DFT results

Crystal & System & Functional & Remark & XPS chemical shift ΔEb of the O 1s level relative to its mean in the defect-free film [eV] \\
\hline
amorphous InGaZnO4 of low density (5.24 g/cm³) & O atom (neighbours Zn at 1.92 Å (which has 3 O), In at 2.14 Å (5 O), Zn at 2.25 Å (4 O), In at 2.37 Å (3 O); 2.11 Å from the defect) at an O vacancy holding one H (charge -1; as H on metal; the missing O was bonded to 1 In, 1 Ga and 1 Zn; nearest metals Zn at 1.6 Å, Ga at 2.1 Å, In at 2.7 Å, In at 3.6 Å and In at 3.7 Å) & r2SCAN ΔSCF & not checked against measurements; a learned potential made the glass; metals trap two of the electrons, and in HSE06 such forms are almost never as stable as charge +1; includes a lasting rearrangement of the glass; without the cell's charged background, about 0.2 eV higher per unit of positive charge & -0.18 \\